According to WC, aluminum diboride (11-20) [P6/mmm] (4.5 Å film) (remark: doubtful: it includes the strain energy of another functional's geometry) has a surface energy per unit area of 2.39 J/m². According to HSE06, Mg2Si3O8 (110) [C2/m] (4.7 Å film) has a surface energy per unit area of 0.99 J/m². According to HSE12s, Ti4FePd3 (110) [P4/mmm] (6.0 Å film) (remark: doubtful: it includes the strain energy of another functional's geometry) has a surface energy per unit area of 1.94 J/m². According to PBEsol, V4SnC2Se (11-20) [P-6m2] (6.2 Å film) has a surface energy per unit area of 2.16 J/m². According to r2SCAN, MgCdS2 (100) [P-4m2] (18.3 Å film) has a surface energy per unit area of 0.57 J/m². At the r2SCAN+rVV10 level, Fe2IrRh6 (001) [C2/m] (19.3 Å film) (remark: doubtful: it includes the strain energy of another functional's geometry) shows a surface energy per unit area of 2.59 J/m². According to r2SCAN, YVO3 (001) [Pnma] (10.4 Å film) has a surface energy per unit area of 1.64 J/m². At the SevenNet-l3i5 (machine-learned potential) level, MgY3N (10-10) [R-3c] (7.9 Å film) (remark: doubtful) shows a surface energy per unit area of 0.77 J/m². At the PBEsol level, Ru2AlSi (110) [P4/mmm] (8.3 Å film) shows a surface energy per unit area of 2.39 J/m². At the PBEsol level, Ta2NbGa2 (100) [P4/mbm] (10.3 Å film) shows a surface energy per unit area of 2.88 J/m². According to MACE-MPA-0 (machine-learned potential), SrPdAl3 (100) [I4mm] (8.7 Å film) has a surface energy per unit area of 0.96 J/m². At the OFR2 level, Ca2Mg3Zn (10-10) [P63/mmc] (10.6 Å film) (remark: doubtful: it includes the strain energy of another functional's geometry) shows a surface energy per unit area of 0.74 J/m².